Q: What does CCSD(T)//PBE0-D3(BJ) give for the gas-phase reaction vtms → Si(CH3)3 + CH2CH (vtms: vinyltrimethylsilane, SiC5H12) (remark: not checked against measurements)?
A: The molar enthalpy of reaction at 298 K is 418.2 kJ/mol.

Q: What does ωB97M-V/SMD//B3LYP-D4 give for Si-O bond breaking by HF2⁻(aq) in SiO2 modeled as a SiF3-OSi(OSiH3)3 cluster (3 extra explicit H2O, [etchant] = 1 M, associative pathway) (remark: this method missed its lab check)?
A: The ΔGRC relative to isolated reactants (T = 25 °C) is 23.2 kJ/mol, the relative Gibbs energy of intermediate 1 (adduct, 25 °C, separated reactants = 0) is -29.7 kJ/mol, the ΔG(separated reactants → TS2) for Si–F bond formation with transfer of H at 25 °C is -13.7 kJ/mol, the relative Gibbs energy of the adduct INT2 (25 °C, separated reactants as zero) is -37.1 kJ/mol, the Gibbs free energy change for forming the third intermediate (adduct) from the isolated reactants at 25 °C is -49.3 kJ/mol and the free energy of the product complex with respect to the isolated reactants at 25 °C is -55.0 kJ/mol.

Task: estimate the rev-vdW-DF2//r2SCAN+rVV10 result for the reaction O-H* + SiMe3(NHSiMe3) → O-SiMe3* + SiMe3(NH2) (SiMe3(NHSiMe3) = hexamethyldisilazane) on amorphous HfO2 with 6.7 OH per 100 Å² of surface (cell footprint 1.19 nm²) (remark: not checked against measurements; one patch of a glass that a learned potential made).
Answer: reaction energy with the products still adsorbed, referenced to the separated reactants -1.34 eV, energy of the separated products relative to the separated reactants -0.55 eV and energy of desorption of the volatile product 0.79 eV

Task: estimate the r²SCAN result for the O-site F dopant in a-InGaZnO4 (oxygen position formerly bound to one zinc (1.96 Å) and two indium atoms (2.03, 2.08 Å)) (remark: a learned potential made the glass; not checked against measurements; one site in one model; the ion has left its site, so it's more like an interstitial near a neutral vacancy; includes a lasting rearrangement of the glass).
Answer: (+1/−1) CTL below the CBM -0.28 eV

Q: What does HISS + transition-state theory with a kT/h prefactor give for a Si dangling bond (backed by three Si, a centre of the Pb family) near the interface of model 4 of the SiO2/Si(001) interface (1.3 Å into the Si from interface 1, total charge 0, reaction: Si• + H2 → Si-H + H) (remark: one path at one site in one model; the released atom ends up bonded, not free; the same calculation in HSE06 missed its lab check)?
A: The common logarithm of the forward rate coefficient in s⁻¹, with zero-point correction, at 125 °C is 4.9, the common logarithm of the forward rate coefficient in s⁻¹, with zero-point correction, at 400 °C is 8.4, the base-10 logarithm of the reverse rate constant (s⁻¹) including zero-point energy at 125 °C is 7.8 and the base-10 logarithm of the reverse rate constant (s⁻¹) including zero-point energy at 400 °C is 10.1.

Q: What does r2SCAN-D4//ωB97X-D3(BJ) give for the gas-phase dissociative electron attachment e⁻ + TiCp(OMe) → TiCp⁻ + OCH3 (remark: not checked against measurements; a ground state's spin is unsure; an electronic state is unsure)?
A: The 0 K thermochemical threshold energy is 4.53 eV.

Task: estimate the rev-vdW-DF2 result for an ordered monolayer of the amine C4H11N (R-NH2 → RNH2*, R = butyl) on bare Cu(111) (4.55 molecules per nm², 1 per cell) (remark: this kind of calculation missed its lab check).
Answer: coating thickness t (highest atom of the surface before coating to highest atom of the monolayer, H ignored) 6.7 Å

Q: What does HSE06 give for Mg,Mo-codoped polar orthorhombic ZrO2 (Pca2₁) with 3.12% Mg and 3.12% Mo on the cation sites (no applied stress, random alloy modelled by one Zr30MgMoO64 SQS, single-domain, axis convention: 1 the longest axis, 3 parallel to P on the fluorite-referenced branch) (remark: not checked against measurements)?
A: The elastic stiffness constant C44 is 80 GPa, the elastic stiffness constant C55 is 61 GPa and the elastic stiffness constant C66 is 101 GPa.

Task: estimate the HISS result for a Si dangling bond (backed by three O) with As in place of the Si near the interface of SiO2 on the polar faces of 4H-SiC (4.6 Å into the amorphous SiO2 from interface 1, the Si face, (0001), of 4H-SiC against SiO2) (remark: one site in one model; one charge is only metastable; the same calculation in HSE06 missed its lab check).
Answer: (0/-1) charge transition level above the VBM of 4H-SiC 4.59 eV

Task: estimate the RPBE//r2SCAN+rVV10 result for the reaction Mg(C5H5)2(g) → MgC5H5* + C5H5* (dissociative adsorption; MgC5H5 goes to the P atom and C5H5 to the In atom) at two bonded surface atoms (bare In and bare P) on bare InP(110) (cell cross-section 1.47 nm² parallel to the surface) (remark: r2SCAN+rVV10 missed its lab check on barriers; a higher saddle may lie on the way; the saddle covers only part of the step; the saddle may be that of another motion).
Answer: activation energy with respect to the adsorbed reactant 0.87 eV, TS energy vs. separated reactants 1.06 eV, reverse barrier (from the adsorbed state) 0.77 eV and overall energy barrier (largest rise from any state to a later one) 1.06 eV

Q: What does r2SCAN+rVV10//PBE0-D3(BJ) give for the gas-phase reaction Mo(acac)3 → Mo(CH3C(O)CHC(CH2)O)(acac)2 + H (acac: acetylacetonate) (remark: not checked against measurements)?
A: The molar enthalpy of reaction at 298 K is 327.6 kJ/mol.

Q: What does HSE06+rVV10 on r2SCAN+rVV10 geometries give for single Pb atom on S-deficient freestanding monolayer 1T-PtS2, with a closest pair of S atoms removed from the top and bottom surfaces (initial adsorption site, periodic layer of 46 atoms per supercell)?
A: The highest occupied molecular orbital (HOMO) energy with respect to the vacuum on the atom's side of the sheet is -5.83 eV and the LUMO energy referenced to vacuum at the atom-bearing face is -4.96 eV.